r²SCAN on r²SCAN+rVV10 geometries predicts that the reaction Si-H + H2 → Si-H + H2 of one molecule with one Si-H bond in a-Si:H with C_H = 10 at.% (simulation cell: H12Si108) (averaged over 3 representative bonds) (remark: the same calculation in r2SCAN+rVV10 missed its lab check on reaction energies; a learned potential made the glass; some cells of the glass have a lower form; an exchange, so it measures only a rearrangement of the glass) has a final-state energy relative to the free reactant molecule and pristine glass (by-product in the gas phase, negative if exoergic) of 0.00 eV.
CCSD(T)//PBE0-D3(BJ) gives the gas-phase reaction NiCl2 + H2 → NiHCl + HCl (remark: not checked against measurements; the program warned about an electronic state; a large T1 diagnostic) a reaction enthalpy at 298 K of 122.6 kJ mol⁻¹.
r2SCAN predicts that an O atom (bonded to 2 In and 1 Ga; 3.74 Å from the defect) at an O vacancy (charge +2; the missing O was bonded to 2 Ga and 1 Zn; nearest metals Zn at 1.7 Å, Ga at 2.6 Å, Ga at 2.8 Å, Ga at 3.6 Å and Ga at 3.7 Å) in low-density amorphous structure of InGaZnO4 at 5.24 grams per cubic centimetre (remark: such values missed their lab check; a learned potential made the glass; includes a lasting rearrangement of the glass) has a ¹⁷O quadrupolar coupling constant C_Q of 5.19 MHz and a quadrupole asymmetry parameter η of 0.15.
rev-vdW-DF2//r²SCAN+rVV10 predicts that the reaction Ge2H6(g) → GeH3* + GeH3* (dissociative adsorption; the two halves go to facing atoms of two dimer rows) at whichever two nearby dimer atoms give the lowest path (bare Si and bare Si) on biaxially strained (−1.5%) clean Si(001)-(2×1) (lateral cell area of 2.29 nm²) (remark: not checked against measurements) has an adsorption energy before reaction (negative if bound) of -0.65 eV and a reaction energy relative to the separated reactants, product at the best site found of -2.32 eV.
transition-state theory on r²SCAN+rVV10 predicts that the etch step CF4(g) → CF3 (on 1 Ir) + F (on 1 Ir) (CF4 breaking its C-F bond) on Ir (111) surface, no adsorbates (A = 1.02 nm² per surface cell) (remark: not checked against measurements) has a log10 of the rate per vacant site in s⁻¹ for barrier crossing from the gas phase, 1 Torr and 25 °C of -27.7, a log10 of the rate per vacant site in s⁻¹ for barrier crossing from the gas phase, 1 Torr and 250 °C of -13.9, a log10 of the rate per vacant site in s⁻¹ for barrier crossing from the gas phase, 1 Torr and 600 °C of -6.3, a log10 k_ads→TS (s⁻¹) at 25 °C, adsorbed state as reactant of -21.7, a log10 k_ads→TS (s⁻¹) at 250 °C, adsorbed state as reactant of -6.5 and a log10 k_ads→TS (s⁻¹) at 600 °C, adsorbed state as reactant of 1.7.
HSE06-D3(BJ)//r²SCAN+rVV10 predicts that the reaction O-Zr(C5H5)(NMe2)2* + H → O-Zr(C5H5)(NMe2)(NMeCH2)* + H2 (hydrogen abstraction by a radical; following O-H* + ZrCp(NMe2)3 → O-Zr(C5H5)(NMe2)2* + HNMe2; the grafted Zr is bonded to one O of the surface) on OH-terminated α-cristobalite SiO2(101) with 4.9 OH nm⁻² as single silanols (lateral cell size 1.63 nm²) has a calculated thin-slab band gap with surface states for the starting surface of 4.97 eV, a vacuum-aligned highest occupied eigenvalue of the initial slab of -5.95 eV, a vacuum-aligned lowest empty level of the slab before the surface reaction of -0.98 eV, a calculated transition-state bandgap of the thin slab with surface states included of 2.92 eV, a calculated thin-slab E_g including surface states after reaction and desorption of any gaseous byproduct of 2.16 eV and a highest occupied level of the slab relative to the vacuum level after the reaction and removal of any gaseous product of -3.89 eV.
harmonic transition-state theory on r²SCAN+rVV10//rev-vdW-DF2 predicts that the surface reaction Mo(CH3)Cl2_ads → Mo(CH3)Cl_ads + Cl_ads on single-crystal Mo(110) (remark: the same calculation in rev-vdW-DF2 missed its lab check on barriers) has a 200 °C forward rate constant, log10(k/s⁻¹) of 11.5, a 300 °C forward rate constant, log10(k/s⁻¹) of 11.7, a 400 °C forward rate constant, log10(k/s⁻¹) of 11.9 and a log10 of the reverse reaction rate per site in s⁻¹ at unit coverages and 300 °C of 4.9.
rev-vdW-DF2 predicts that the splitting of Zr(CH2)(CH3)* into Zr(CH3)* and CH2* on the silicon-terminated (021) face of ZrSi2 (c the shortest axis, b the longest) (remark: this method missed its lab check; the barrier may be too low, as DFT didn't follow the whole path) has an E_a from the adsorbed reactant of 1.14 eV.
ωB97M-V//ωB97X-D3(BJ) gives gaseous Ir(OMe)⁺ (quartet, cation of: methoxoiridium) (remark: the doublet is spin-contaminated, so the true gap may differ much) an electronic energy of the doublet relative to the quartet of 0.24 eV.
r²SCAN+rVV10 gives a freestanding (001)-oriented tetragonal HfO2 (P42/nmc) thin film with a thickness of 6 cation layers (HF adsorbed on both surfaces at 2 per 25 Å² each, indexed to lattice parameters 3.6, 3.6 and 5.2 Å) (remark: not checked against measurements; it may have no barrier to the lower form; only metastable) a magnitude of the cation off-centring relative to the anions, parallel to the surface, at the centre of the film of 0.020 angstrom and a mid-film cation–anion polar displacement (out-of-plane magnitude) of 0.001 angstrom.
scalar-relativistic ωB97M-V predicts that an isolated K⁰–Pd⁰ atom pair (lowest-energy electronic solution found, head-on encounter, energy as E_CM) (remark: not checked against measurements) has an internuclear separation at closest approach for E = 1 eV of 1.935 angstrom, an internuclear separation at closest approach for E = 3 eV of 1.768 angstrom, an internuclear separation at closest approach for E = 10 eV of 1.540 angstrom, an internuclear separation at closest approach for E = 30 eV of 1.306 angstrom, an internuclear separation at closest approach for E = 100 eV of 1.034 angstrom and an internuclear separation at closest approach for E = 300 eV of 0.807 angstrom.
r²SCAN-D4/SMD//B3LYP-D4 gives the bond-cleaving attack of water, assisted by ethylenediamine (en), on the Si–N bond of the Si3N4 cluster model Si(OH)3-NHSiH3 in the aqueous phase (3 added explicit waters, c(etchant) = 1 mol/L, along the associative path) (remark: this method missed its lab check; the change with temperature is unreliable; ωB97M-V's Si-N barriers are far below those from measured etch rates) a log10 of the Eyring rate constant per bond (s⁻¹) at 80 °C and 1 M etchant of 3.5.
r2SCAN gives polar orthorhombic (Pca21) ZrO2 with Sn on 18.8% of the cation sites (stress-free, one quasi-random Zr26Sn6O64 cell, single domain, axis 1 the long one and 3 along the polarization as counted from fluorite) (remark: not checked against measurements) a second-order elastic constant C11 of 185 GPa, a second-order elastic constant C22 of 355 GPa, a second-order elastic constant C33 of 343 GPa, a second-order elastic constant C23 of 108 GPa, a second-order elastic constant C13 of 25 GPa and a second-order elastic constant C12 of 72 GPa.
HSE06 gives N on P's site next to interstitial H in zinc-blende InP in F-43m (in its lowest form at each charge) a V_rel (q = 0) of -6.3 Å³, a dE_f/dε for biaxial strain in the (001) plane, tension positive, q = 0 of 25 meV/%, a dE_f/dε for uniaxial stress ∥ [110] (ε > 0 in tension, q = 0, min. over orientations) of -23 meV/% and a strain derivative of the defect formation energy for uniaxial stress along [110] (tensile strain positive), charge state 0, maximum over defect orientations of 48 meV/%.
ωB97M-V/SMD//B3LYP-D4 with 12 explicit outer waters gives the equilibrium in water between reactants [VO2(OH)2]⁻ + H2O2 and products [VO(O2)(OH)2]⁻ + H2O (ligand, in any protonation state: peroxide) (remark: not checked against measurements, and ωB97M-V/SMD's mean absolute error on binding constants is 1.8 log units) a log10 equilibrium constant (25 °C) of 4.1 and a standard Gibbs free energy change for the reaction at 25 °C of -23.3 kJ mol⁻¹.
harmonic transition-state theory on RPBE//rev-vdW-DF2 predicts that COH(a) → OH(a) + C(a) on the rhodium (211) surface has a 200 °C forward rate constant, log10(k/s⁻¹) of 0.8, a 300 °C forward rate constant, log10(k/s⁻¹) of 2.8, a 400 °C forward rate constant, log10(k/s⁻¹) of 4.3 and a log10 of the reverse reaction rate per site in s⁻¹ at unit coverages and 300 °C of 0.0.